Q: What does r2SCAN on HSE06 geometries give for Al on Si's site next to interstitial Cu in α-quartz SiO2 (P3221) (charge -1, spin 1/2, about C2 symmetry, nucleus: O with 2 Si at 1.60 to 1.72 Å, 2.54 Å from the atom with the most spin, mean of 2 alike) (remark: this charge is never the stable one; in a test radical the isotropic part was over 25% off the all-electron value)?
A: The isotropic ¹⁷O hyperfine constant A_iso is -120 MHz and the anisotropic ¹⁷O hyperfine coupling constant b (A∥ = a + 2b) is -24.6 MHz.